Simulation summary

Fr4AuBr3 (Cmmm)
functional: DFT-PBEsol
longitudinal sound speed in the polycrystalline material: 1.816 km/s
polycrystalline shear wave velocity: 0.958 km/s
Debye temperature from elastic wave velocities: 87.37 K